{"compound": "TlCu₄Se₃", "space_group": "P4/mmm", "method": "PET-OMAD-S (machine-learned potential)", "energy of formation [eV per atom]": -0.16}
{"compound": "Sr₂MoCrO₆", "space_group": "P4/mmm", "system": "biaxial ε∥ = +2%, (001) plane", "method": "PET-OMat-S (machine-learned potential)", "remark": "not the ground state", "energy relative to the unstrained cell [meV/atom]": 9.161, "mean in-plane stress, positive in tension [GPa]": 5.707}
{"compound": "Ga₃Al₂As₃Sb₂", "space_group": "I4̄m2", "system": "at p = 1.5 GPa", "method": "CHGNet 0.3.0+D3(BJ) (machine-learned potential)", "lowest optical phonon at the zone centre (negative if imaginary) [cm⁻¹]": 21.23}
{"compound": "Be3ZnS2Se2", "space_group": "R3m", "method": "DFT-PBE", "remark": "doubtful: it includes the strain energy of another functional's geometry", "energy of formation [eV per atom]": -0.74}